Within DFT (r2SCAN), Zn2Sb2O7 (space group C2/c) is found to have a volume of 14.2 Å³ per atom.

InTaTe4 (space group P2/c) was studied in AM05, where its volume equals 30.3 Å³ per atom.

Ta4ZrNbW2Co4 (space group Amm2) was studied in PET-OMAD-S (machine-learned potential), where its volume equals 15.0 Å³ per atom.

Within Stillinger-Weber (force field), Cd3HgTe4 (space group R3m) is found to have a volume of 33.9 Å³ per atom.